Relaxed structures from a DFT study of a Ga vacancy near the interface of Al2SiO5 on GaN(0001)

They can include metastable forms and reference structures, such as a clean host or a free molecule. Learned potentials proposed many of the starting structures, and made any amorphous part.

A periodic cell (Al30Ga74H4N75O76Si15, charge +4, net moment 1 μB), relaxed in r2SCAN:
274
Lattice="11.4785 0 0 -0.4415 11.47 0 0.5053 -0.5656 23.5528" pbc="T T T"
N 8.15 5.545 0.023
N 10.392 7.851 0.05
N 1.067 10.167 0.026
N 9.462 10.913 0.028
N 3.643 0.96 0.059
N 0.534 1.704 0.066
N 2.768 3.985 0.133
N 5 6.292 0.379
Ga 8.534 0.755 0.469
Ga 5.443 1.509 0.499
Ga 7.63 3.73 0.538
N 7.255 8.617 0.477
Ga 5.898 9.933 0.512
Ga 10.739 3.029 0.648
Ga 9.944 6.018 0.613
Ga 6.814 6.782 0.585
Ga 3.67 7.632 0.566
Ga 9.059 9.12 0.595
Ga 2.859 10.619 0.612
Ga 2.294 2.218 0.719
Ga 4.531 4.471 0.724
Ga 1.494 5.32 0.661
Ga 0.671 8.366 0.663
Ga -0.262 11.417 0.7
N 8.519 0.699 2.465
N 5.44 1.472 2.497
N 7.647 3.748 2.512
Ga 7.231 8.622 2.537
N 2.344 2.221 2.648
N 10.734 2.998 2.596
N 1.486 5.309 2.612
N 9.881 6.05 2.56
N 6.808 6.77 2.624
N 3.706 7.583 2.612
N 0.64 8.342 2.598
N 9.074 9.134 2.608
N 5.844 9.949 2.557
N 2.795 10.64 2.573
N -0.291 11.403 2.626
N 4.564 4.545 2.705
Ga 6.766 0.224 3.155
Ga 3.689 0.949 3.206
Ga 0.57 1.724 3.244
Ga 8.956 2.481 3.168
Ga 5.901 3.241 3.188
Ga 11.189 4.779 3.221
Ga 8.119 5.515 3.247
Ga 5.078 6.34 3.236
Ga 1.948 7.066 3.241
Ga 10.336 7.817 3.19
Ga 4.119 9.379 3.186
Ga 1.038 10.132 3.229
Ga 9.402 10.92 3.185
Ga 2.789 4.015 3.254
N 6.752 0.186 5.135
N 8.95 2.426 5.131
N 8.14 5.443 5.138
N 3.654 0.93 5.175
N 0.566 1.705 5.196
N 5.865 3.229 5.153
N 2.801 4.01 5.207
N 11.193 4.755 5.171
N 1.944 7.038 5.195
N 10.331 7.793 5.153
N 4.066 9.346 5.161
N 0.991 10.109 5.187
N 9.376 10.888 5.153
N 5.212 6.351 5.446
Ga 0.135 -0.057 5.833
Ga 8.507 0.692 5.817
Ga 5.395 1.486 5.806
Ga 2.328 2.215 5.832
Ga 10.698 2.978 5.787
Ga 7.638 3.738 5.758
Ga 1.453 5.252 5.83
Ga 9.815 6.004 5.766
Ga 0.624 8.316 5.835
Ga 2.713 10.649 5.843
Ga 4.557 4.455 5.873
Ga 3.629 7.614 5.885
Ga 9.281 9.159 5.865
Ga 5.609 10.092 5.888
N 6.307 6.91 6.058
N 6.459 6.762 7.408
N 5.367 1.419 7.745
N 10.672 2.949 7.742
N 7.563 3.692 7.719
N 9.796 6.026 7.714
N 8.898 9.056 7.707
N 5.796 9.85 7.738
N 11.534 -0.128 7.787
N 8.472 0.662 7.755
N 2.273 2.159 7.793
N 4.447 4.429 7.79
N 1.407 5.25 7.77
N 3.588 7.545 7.785
N 0.53 8.332 7.779
N 2.72 10.587 7.798
Ga 8.059 5.447 8.256
Ga 7.119 8.551 8.276
Ga 6.711 0.192 8.401
Ga 3.615 0.898 8.434
Ga 0.493 1.665 8.416
Ga 8.921 2.446 8.398
Ga 5.799 3.198 8.405
Ga 2.685 3.944 8.44
Ga 11.123 4.724 8.369
Ga 4.802 6.194 8.435
Ga 1.824 7.026 8.433
Ga 10.253 7.778 8.394
Ga 9.322 10.865 8.446
Ga 4.019 9.3 8.47
Ga 0.95 10.11 8.487
N 7.998 5.527 10.169
N 7.087 8.501 10.197
N 6.681 0.173 10.31
N 5.773 3.218 10.33
N 11.112 4.725 10.306
N 1.837 7.029 10.348
N 10.241 7.792 10.316
N 3.609 0.876 10.391
N 0.465 1.647 10.376
N 8.905 2.455 10.353
N 2.677 3.954 10.393
N 4.877 6.218 10.357
N 4.035 9.262 10.385
N 9.262 10.82 10.391
N 0.92 10.128 10.481
Ga 9.771 6.005 10.843
Ga 2.248 2.147 10.929
Ga 7.55 3.761 10.857
Ga 6.656 6.739 10.88
Ga 5.809 9.826 10.909
Ga 8.412 0.677 11.006
Ga 5.371 1.422 10.967
Ga 10.663 2.97 10.986
Ga 1.377 5.266 10.981
Ga 0.52 8.291 10.976
Ga 8.835 8.989 10.991
Ga 11.433 -0.107 11.07
Ga 4.446 4.453 11.055
Ga 3.581 7.496 11.134
Ga 2.752 10.553 11.077
H 8.82 8.76 12.497
O 6.024 10.151 12.639
O 7.523 3.795 12.701
O 9.733 5.642 12.674
O 6.785 6.379 12.658
O 5.445 1.765 12.819
O 2.228 1.9 12.79
O 0.825 8.139 12.794
O 3.164 10.294 12.835
O 10.999 0.313 12.911
O 8.304 0.998 12.876
O 11.094 3.111 12.871
O 4.084 4.084 12.885
O 1.12 5.443 12.853
O 3.495 7.056 12.899
Al 7.099 2.223 13.435
Al 0.556 1.704 13.513
Al 11.086 4.792 13.477
Al 8.143 5.398 13.506
Al 3.849 2.143 13.623
Al 2.055 6.671 13.791
Al 9.445 0.09 13.955
Si 0.394 8.806 14.209
Si 6.347 9.978 14.18
Al 6.25 6.966 14.281
O 8.035 10.029 14.25
O 1.096 10.271 14.348
Si 2.688 10.668 14.297
Si 4.16 4.707 14.405
O 8.027 6.941 14.641
O 10.347 8.82 14.558
O 3.703 0.693 14.669
O 5.85 8.554 14.728
O 8.797 4.397 14.804
O 5.469 5.502 14.81
Al 8.709 8.526 15.005
O 7.127 2.303 15.117
O 3.92 3.201 15.106
O 2.854 5.496 15.051
O 1.075 7.573 15.12
O 6.306 -0.341 15.17
O 0.829 1.664 15.17
O 11.228 5.175 15.249
O 9.772 0.665 15.526
O 3.258 10.07 15.739
Si 9.791 4.67 15.97
Al 4.974 -0.013 16.172
Al 0.942 0.713 16.543
Al 11.54 6.73 16.472
Si 6.65 2.44 16.599
O 8.584 8.832 16.697
O 5.177 1.682 16.812
Al 3.419 2.49 16.786
O 10.095 3.288 16.801
O 1.772 3.484 16.927
Al 2.734 5.085 16.895
O 9.708 6.056 16.864
O 0.629 10.471 16.909
Al 9.441 1.339 17.042
O 2.63 0.892 17.176
O 6.603 3.924 17.182
Al 2.509 10.511 17.345
O 1.453 6.187 17.435
O 3.878 6.64 17.462
O 7.737 1.647 17.607
O 6.753 6.902 17.565
O 11.086 8.051 17.557
Al 11.703 3.207 17.654
O 3.94 3.958 17.73
O 11.322 1.379 17.899
O 4.166 10.79 17.921
Al 8.479 6.759 18.037
Si 8.217 9.655 18.009
Si 0.307 9.356 18.076
O 9.475 -0.342 18.201
Si 5.306 6.963 18.229
O 6.715 10.094 18.164
O 1.959 9.024 18.254
Al 2.464 7.318 18.42
Al 5.505 4.092 18.502
O 11.345 4.237 18.997
Al 5.254 9.958 18.999
O 4.834 8.25 19.112
O 8.52 8.341 19.061
O 8.836 5.407 19.237
Al 10.782 0.182 19.291
O 5.404 5.681 19.309
O 11.204 10.167 19.308
O 9.252 2.664 19.414
Al 7.59 2.004 19.461
Si 9.845 4.215 19.612
O 6.147 2.981 19.682
O 2.302 6.955 20.049
O 7.623 0.488 20.341
Al 8.18 8.18 20.823
O 10.739 0.998 20.902
O 5.521 10.109 20.851
Al 5.684 6.104 21
O 10.28 3.928 21.23
O 6.566 7.576 21.209
O 1.761 -0.317 21.293
O 1.501 2.628 21.327
O 9.534 7.249 21.338
O 3.037 9.21 21.305
O 7.764 2.667 21.392
O 2.535 4.745 21.35
O 0.37 8.646 21.428
O 8.181 9.821 21.366
Si 6.931 10.826 21.436
Al 9.489 2.272 21.499
O 4.646 2.389 21.489
O 0.52 6.066 21.486
Si 2.534 6.369 21.52
Si 6.164 3.051 21.614
Al 0.592 4.26 21.612
O 4.196 6.816 21.606
Al 4.672 8.611 21.563
Al 0.875 1.058 21.758
Al 3.163 3.189 21.829
O 6.089 4.662 21.756
Si 1.599 9.661 21.796
Si 11.028 7.318 21.855
H 4.103 0.431 22.591
H 8.675 5.003 22.555
H 9.963 10.301 22.558
N 7.252 -0.326 23.223
N 9.528 1.961 23.405
N 2.417 6.556 23.404
N 6.339 2.725 23.497
N 11.773 4.2 23.53
N 4.69 8.818 23.489

A periodic cell (Al30Ga74H4N75O76Si15, charge +4, net moment 1 μB), relaxed in r2SCAN:
274
Lattice="11.4785 0 0 -0.4415 11.47 0 0.5053 -0.5656 23.5528" pbc="T T T"
N 3.578 0.899 0.038
N 8.077 5.513 0.043
N 7.246 8.59 0.005
N 0.455 1.639 0.058
N 2.679 3.927 0.066
N 10.279 7.823 0.063
N 0.992 10.113 0.054
N 9.376 10.834 0.097
Ga 8.463 0.704 0.475
Ga 5.379 1.447 0.484
Ga 7.559 3.691 0.511
N 4.945 6.257 0.53
Ga 3.573 7.553 0.49
Ga 10.679 2.988 0.618
Ga 4.47 4.41 0.558
Ga 1.41 5.269 0.602
Ga 9.888 5.973 0.579
Ga 6.759 6.821 0.551
Ga 5.873 9.807 0.567
Ga 2.804 10.547 0.596
Ga 2.224 2.159 0.675
Ga 0.572 8.314 0.659
Ga 8.926 9.049 0.734
Ga -0.34 11.357 0.712
N 8.469 0.656 2.478
N 5.396 1.395 2.485
N 7.592 3.698 2.493
N 9.837 6.013 2.548
Ga 4.932 6.258 2.531
N 2.27 2.165 2.614
N 10.683 2.961 2.582
N 4.482 4.399 2.614
N 1.427 5.277 2.577
N 6.778 6.767 2.618
N 3.562 7.593 2.604
N 0.536 8.316 2.604
N 5.857 9.821 2.578
N 2.743 10.609 2.568
N -0.369 11.347 2.642
N 8.893 9.056 2.69
Ga 6.724 0.151 3.147
Ga 8.911 2.435 3.145
Ga 5.843 3.178 3.126
Ga 8.065 5.471 3.129
Ga 3.633 0.915 3.177
Ga 0.506 1.673 3.227
Ga 2.719 3.963 3.174
Ga 11.144 4.741 3.187
Ga 1.856 7.043 3.22
Ga 10.254 7.787 3.215
Ga 7.119 8.503 3.249
Ga 4.064 9.343 3.166
Ga 0.988 10.1 3.226
Ga 9.332 10.864 3.219
N 6.739 0.152 5.13
N 8.933 2.425 5.122
N 5.861 3.191 5.112
N 8.253 5.318 5.053
N 3.629 0.947 5.155
N 0.517 1.674 5.189
N 2.722 3.983 5.153
N 11.17 4.744 5.153
N 1.854 7.052 5.188
N 10.25 7.819 5.183
N 4.064 9.396 5.153
N 0.977 10.117 5.19
N 9.334 10.837 5.183
N 7.074 8.408 5.395
Ga 11.551 -0.102 5.838
Ga 8.498 0.668 5.808
Ga 5.399 1.399 5.785
Ga 2.264 2.171 5.82
Ga 10.686 2.967 5.783
Ga 7.61 3.673 5.771
Ga 4.445 4.167 5.838
Ga 1.429 5.265 5.817
Ga 9.876 6.036 5.779
Ga 0.512 8.364 5.844
Ga 2.706 10.678 5.837
Ga 3.413 7.813 5.89
Ga 8.962 9.077 5.878
Ga 5.761 9.941 5.858
N 6.439 7.348 6.03
N 6.579 7.178 7.293
N 5.38 1.496 7.724
N 10.701 2.995 7.736
N 7.6 3.737 7.711
N 4.523 4.539 7.684
N 1.45 5.295 7.749
N 9.866 6.074 7.715
N 3.627 7.607 7.743
N 11.582 -0.071 7.801
N 8.505 0.699 7.753
N 2.314 2.228 7.78
N 0.572 8.379 7.79
N 8.987 9.139 7.798
N 5.809 9.941 7.77
N 2.745 10.64 7.794
Ga 4.898 6.306 8.339
Ga 6.725 0.265 8.386
Ga 3.64 0.946 8.442
Ga 0.531 1.714 8.419
Ga 8.97 2.455 8.408
Ga 5.835 3.258 8.4
Ga 2.736 4.017 8.425
Ga 11.192 4.751 8.388
Ga 8.253 5.377 8.358
Ga 1.855 7.071 8.432
Ga 10.299 7.854 8.428
Ga 7.212 8.752 8.382
Ga 4.064 9.388 8.484
Ga 0.991 10.165 8.513
Ga 9.386 10.918 8.477
N 8.073 5.576 10.204
N 6.716 0.257 10.285
N 8.948 2.513 10.348
N 5.812 3.292 10.312
N 11.168 4.773 10.315
N 4.96 6.289 10.267
N 1.896 7.072 10.335
N 10.316 7.839 10.344
N 7.14 8.589 10.269
N 3.642 0.935 10.394
N 0.505 1.712 10.366
N 2.748 4.032 10.362
N 4.069 9.323 10.402
N 9.313 10.877 10.433
N 0.984 10.191 10.511
Ga 2.288 2.226 10.911
Ga 7.592 3.806 10.882
Ga 9.852 6.069 10.894
Ga 6.716 6.811 10.881
Ga 5.841 9.912 10.923
Ga 8.443 0.728 11.012
Ga 5.402 1.485 10.97
Ga 10.703 3.021 11.015
Ga 1.433 5.318 10.998
Ga 0.597 8.348 10.997
Ga 8.907 9.044 11.039
Ga 11.492 -0.041 11.096
Ga 4.505 4.541 11.055
Ga 3.642 7.543 11.108
Ga 2.812 10.619 11.168
H 8.912 8.642 12.503
O 6.827 6.416 12.644
O 6.08 10.386 12.605
O 7.562 3.849 12.709
O 9.779 5.675 12.7
O 5.469 1.831 12.807
O 2.24 2.098 12.756
O 1.005 8.195 12.786
O 11.092 0.386 12.922
O 8.374 1.103 12.855
O 11.109 3.168 12.89
O 4.169 4.177 12.885
O 1.161 5.478 12.864
O 3.578 7.033 12.852
O 3.338 10.447 12.909
Al 7.127 2.269 13.429
Al 0.622 1.789 13.541
Al 11.125 4.838 13.522
Al 8.183 5.447 13.531
Al 3.873 2.242 13.612
Al 2.147 6.683 13.789
Al 9.515 0.186 13.932
Si 6.457 10.093 14.116
O 8.145 10.099 14.066
Si 0.557 8.843 14.215
Al 6.337 7.063 14.268
Si 4.276 4.78 14.424
O 1.331 10.238 14.439
Si 2.878 10.809 14.405
O 10.487 8.892 14.453
O 8.114 7.043 14.592
O 5.907 8.664 14.595
O 3.47 0.91 14.662
O 5.567 5.605 14.816
O 8.798 4.474 14.862
Al 8.84 8.63 14.886
O 7.169 2.378 15.092
O 4.091 3.269 15.111
O 2.938 5.52 15.06
O 1.161 7.563 15.103
O 6.462 -0.268 15.168
O 0.793 1.735 15.205
O 11.211 5.253 15.281
O 9.749 0.75 15.509
O 3.547 10.285 15.86
Si 9.778 4.757 16.043
Al 0.097 6.767 16.453
O 8.623 9.161 16.48
Al 1.037 0.826 16.592
Si 6.686 2.433 16.57
Al 5.598 -0.348 16.66
Al 3.602 2.397 16.715
O 5.301 1.544 16.832
O 10.103 3.392 16.902
Al 2.746 5.046 16.915
O 9.7 6.13 16.945
O 0.742 10.578 16.89
O 1.747 3.519 16.956
Al 9.484 1.361 17.053
O 6.624 3.905 17.174
O 2.673 0.987 17.303
O 1.461 6.185 17.427
O 11.148 8.151 17.433
Al 2.641 10.653 17.408
O 3.892 6.657 17.534
O 7.763 1.619 17.561
O 6.746 6.848 17.556
Al 11.715 3.253 17.739
O 3.985 3.902 17.696
O 6.535 10.166 17.781
O 11.298 1.401 17.912
Si 8.137 9.701 17.871
Si 0.386 9.428 17.996
O 9.366 -0.287 18.247
Al 8.437 6.77 18.173
O 2.024 9.067 18.21
O 4.201 10.833 18.225
Si 5.333 6.97 18.288
Al 2.445 7.34 18.404
Al 5.537 4.073 18.494
O 8.391 8.443 18.891
O 11.326 4.125 19.213
O 4.977 8.289 19.169
Al 5.414 10.042 19.195
O 11.247 10.195 19.243
Al 10.746 0.145 19.266
O 8.785 5.328 19.254
O 5.408 5.643 19.338
Al 7.518 1.789 19.408
O 9.166 2.562 19.46
O 6.176 2.91 19.652
Si 9.741 4.121 19.657
O 7.113 0.149 20.035
O 2.218 6.927 20.02
O 10.668 0.901 20.914
Al 5.643 5.949 21.063
O 5.38 9.978 21.052
O 1.771 -0.383 21.32
O 1.4 2.542 21.287
O 10.097 3.861 21.297
O 2.367 4.687 21.292
O 9.422 7.242 21.294
O 6.373 7.497 21.314
O 8.073 9.855 21.348
O 7.647 2.127 21.351
O 4.573 2.434 21.417
O 2.941 9.004 21.4
Al 9.43 2.167 21.511
Si 6.153 2.928 21.51
Al 0.47 4.211 21.49
O 0.389 6.044 21.466
Si 2.414 6.316 21.484
O 0.247 8.638 21.45
Si 6.771 10.78 21.469
O 4.102 6.628 21.614
Al 7.974 8.13 21.617
Al 4.614 8.438 21.587
Al 0.819 0.966 21.745
O 6.345 4.531 21.654
Al 3.044 3.14 21.759
Si 1.53 9.58 21.822
Si 10.906 7.301 21.851
H 4.035 0.349 22.569
H 8.596 4.965 22.574
H 9.884 10.179 22.63
N 7.18 -0.376 23.258
N 9.459 1.911 23.417
N 6.293 2.646 23.432
N 2.302 6.502 23.377
N 11.695 4.148 23.478
N 4.642 8.738 23.526

A periodic cell (Al30Ga74H4N75O76Si15, charge +4, net moment 1 μB), relaxed in r2SCAN:
274
Lattice="11.4785 0 0 -0.4415 11.47 0 0.5053 -0.5656 23.5528" pbc="T T T"
N 3.573 0.932 0.037
N 0.987 10.138 0.047
N 0.452 1.676 0.062
N 2.673 3.962 0.08
N 8.065 5.553 0.063
N 10.278 7.835 0.062
N 9.378 10.889 0.062
Ga 8.455 0.742 0.47
Ga 5.374 1.484 0.484
Ga 7.551 3.742 0.549
N 4.941 6.293 0.528
Ga 6.751 6.873 0.546
Ga 3.566 7.586 0.478
Ga 5.861 9.855 0.526
Ga 10.673 3.019 0.632
Ga 4.465 4.448 0.573
Ga 1.4 5.3 0.617
Ga 9.861 6.003 0.623
Ga 2.8 10.576 0.586
Ga 2.221 2.191 0.682
Ga 0.568 8.341 0.655
Ga 8.94 9.098 0.68
Ga -0.338 11.39 0.703
N 8.463 0.704 2.473
N 5.386 1.442 2.483
Ga 4.922 6.314 2.531
N 5.834 9.895 2.506
N 2.271 2.199 2.618
N 10.675 2.991 2.595
N 7.578 3.773 2.561
N 4.474 4.451 2.633
N 1.399 5.302 2.593
N 9.77 6.035 2.626
N 6.757 6.859 2.612
N 3.541 7.629 2.589
N 0.529 8.337 2.6
N 8.944 9.119 2.61
N 2.739 10.637 2.559
N -0.353 11.386 2.631
Ga 6.713 0.194 3.141
Ga 5.821 3.213 3.148
Ga 4.069 9.373 3.143
Ga 3.627 0.939 3.174
Ga 0.508 1.705 3.23
Ga 8.902 2.479 3.152
Ga 2.709 3.997 3.184
Ga 11.114 4.77 3.214
Ga 7.975 5.56 3.214
Ga 1.845 7.068 3.221
Ga 10.243 7.825 3.213
Ga 7.153 8.628 3.158
Ga 0.988 10.121 3.219
Ga 9.345 10.911 3.195
N 6.728 0.186 5.125
N 8.926 2.468 5.128
N 5.845 3.193 5.13
N 7.22 8.845 5.081
N 4.074 9.384 5.137
N 3.62 0.945 5.153
N 0.521 1.698 5.19
N 2.708 3.994 5.162
N 11.101 4.769 5.177
N 1.844 7.048 5.189
N 10.249 7.818 5.182
N 0.982 10.116 5.185
N 9.377 10.9 5.16
N 7.889 5.606 5.364
Ga 11.576 -0.085 5.832
Ga 8.495 0.676 5.793
Ga 5.385 1.392 5.786
Ga 2.268 2.175 5.826
Ga 10.684 2.974 5.804
Ga 7.585 3.615 5.831
Ga 1.398 5.264 5.825
Ga 0.51 8.363 5.842
Ga 8.971 9.117 5.803
Ga 5.807 9.896 5.8
Ga 2.719 10.666 5.829
Ga 4.436 4.183 5.851
Ga 9.841 6.064 5.854
Ga 3.407 7.809 5.874
N 6.776 6.166 5.996
N 6.796 6.368 7.257
N 8.514 0.65 7.744
N 5.381 1.444 7.728
N 10.713 2.956 7.75
N 7.627 3.651 7.746
N 4.508 4.465 7.712
N 3.671 7.555 7.717
N 8.971 9.071 7.749
N 5.822 9.862 7.739
N 11.59 -0.113 7.797
N 2.314 2.183 7.786
N 1.46 5.255 7.754
N 9.909 6.026 7.765
N 0.586 8.347 7.789
N 2.76 10.596 7.788
Ga 8.196 5.409 8.319
Ga 4.912 6.231 8.335
Ga 6.729 0.224 8.371
Ga 3.643 0.904 8.445
Ga 0.535 1.676 8.426
Ga 8.981 2.412 8.421
Ga 5.846 3.204 8.411
Ga 2.734 3.97 8.435
Ga 11.198 4.715 8.407
Ga 1.873 7.028 8.423
Ga 10.312 7.809 8.429
Ga 7.241 8.835 8.434
Ga 4.077 9.338 8.47
Ga 1.004 10.127 8.511
Ga 9.398 10.88 8.46
N 8.085 5.529 10.202
N 6.72 0.206 10.275
N 5.824 3.246 10.321
N 11.18 4.73 10.331
N 4.968 6.243 10.265
N 1.907 7.033 10.327
N 10.322 7.803 10.346
N 7.145 8.541 10.273
N 3.648 0.893 10.397
N 0.511 1.67 10.372
N 8.96 2.461 10.359
N 2.753 3.99 10.371
N 4.074 9.279 10.392
N 9.319 10.829 10.42
N 0.99 10.152 10.509
Ga 2.294 2.185 10.915
Ga 7.611 3.769 10.875
Ga 9.85 6.019 10.885
Ga 6.73 6.746 10.876
Ga 5.83 9.872 10.93
Ga 8.447 0.682 11.012
Ga 5.41 1.442 10.971
Ga 10.71 2.981 11.024
Ga 1.441 5.278 11.005
Ga 0.606 8.307 10.992
Ga 8.928 9.001 11.049
Ga 11.497 -0.08 11.095
Ga 4.514 4.493 11.056
Ga 3.652 7.497 11.103
Ga 2.816 10.577 11.166
H 8.887 8.617 12.514
O 6.833 6.397 12.649
O 6.1 10.342 12.604
O 7.57 3.821 12.706
O 9.785 5.652 12.703
O 5.473 1.796 12.807
O 2.241 2.069 12.758
O 3.582 7.003 12.85
O 1.005 8.162 12.783
O 11.092 0.355 12.921
O 8.371 1.065 12.855
O 11.11 3.139 12.899
O 4.174 4.145 12.89
O 1.168 5.448 12.869
O 3.35 10.4 12.905
Al 7.13 2.244 13.426
Al 0.624 1.76 13.543
Al 11.129 4.813 13.523
Al 8.187 5.423 13.527
Al 3.877 2.216 13.613
Al 2.15 6.659 13.788
Al 9.516 0.162 13.937
Si 6.461 10.065 14.122
O 8.149 10.073 14.082
Si 0.559 8.817 14.21
Al 6.342 7.039 14.274
Si 4.277 4.755 14.427
O 1.333 10.211 14.428
Si 2.882 10.777 14.398
O 10.489 8.866 14.453
O 3.476 0.876 14.649
O 8.117 7.023 14.597
O 5.909 8.64 14.608
O 5.567 5.581 14.816
O 8.791 4.458 14.867
Al 8.845 8.606 14.901
O 7.166 2.364 15.09
O 4.085 3.245 15.115
O 2.94 5.5 15.062
O 1.164 7.542 15.103
O 6.457 -0.283 15.156
O 0.793 1.721 15.206
O 11.209 5.237 15.283
O 9.746 0.738 15.51
O 3.547 10.262 15.857
Si 9.774 4.748 16.042
Al 0.093 6.758 16.454
O 8.631 9.138 16.497
Al 1.038 0.826 16.6
Si 6.686 2.433 16.569
Al 5.595 -0.353 16.651
Al 3.605 2.395 16.728
O 5.305 1.539 16.834
O 10.098 3.38 16.9
Al 2.741 5.04 16.915
O 9.7 6.124 16.943
O 0.738 10.575 16.884
Al 9.486 1.367 17.047
O 1.745 3.51 16.964
O 6.619 3.906 17.168
O 2.676 0.981 17.302
O 1.459 6.178 17.428
O 11.15 8.145 17.434
Al 2.64 10.645 17.4
O 3.889 6.664 17.53
O 7.769 1.632 17.564
O 6.741 6.856 17.552
Al 11.709 3.253 17.743
O 3.985 3.906 17.697
O 6.537 10.169 17.774
O 11.297 1.401 17.919
Si 8.137 9.703 17.877
Si 0.381 9.428 17.994
O 9.364 -0.286 18.25
Al 8.434 6.779 18.169
O 2.02 9.068 18.207
O 4.199 10.835 18.215
Si 5.329 6.983 18.285
Al 2.44 7.341 18.398
Al 5.538 4.089 18.492
O 8.38 8.447 18.907
O 11.316 4.141 19.202
O 4.972 8.302 19.166
Al 5.414 10.055 19.188
O 11.242 10.198 19.239
Al 10.74 0.148 19.275
O 8.779 5.345 19.257
O 5.404 5.657 19.337
Al 7.513 1.812 19.409
O 9.157 2.585 19.477
O 6.173 2.935 19.658
Si 9.74 4.141 19.661
O 7.101 0.174 20.019
O 2.213 6.938 20.016
O 10.657 0.92 20.922
O 5.376 10.002 21.041
Al 5.641 5.972 21.06
O 1.75 -0.36 21.32
O 1.392 2.572 21.304
O 10.098 3.886 21.303
O 2.362 4.708 21.303
O 9.419 7.26 21.292
O 6.368 7.521 21.3
O 8.068 9.889 21.33
O 7.636 2.14 21.362
O 4.574 2.467 21.435
O 2.93 9.031 21.378
Al 9.419 2.197 21.52
Si 6.155 2.959 21.52
Al 0.463 4.236 21.518
O 0.385 6.059 21.461
Si 2.41 6.336 21.483
O 0.24 8.652 21.453
Si 6.764 10.813 21.455
O 4.097 6.65 21.609
Al 7.971 8.16 21.588
Al 4.603 8.462 21.568
O 6.355 4.56 21.656
Al 0.809 0.994 21.752
Al 3.041 3.167 21.773
Si 1.521 9.601 21.814
Si 10.902 7.312 21.85
H 4.031 0.386 22.568
H 8.596 4.994 22.595
H 9.887 10.258 22.594
N 7.174 -0.333 23.238
N 9.446 1.959 23.435
N 2.295 6.527 23.374
N 6.294 2.688 23.453
N 11.677 4.187 23.508
N 7.749 8.068 23.534
N 4.629 8.767 23.501
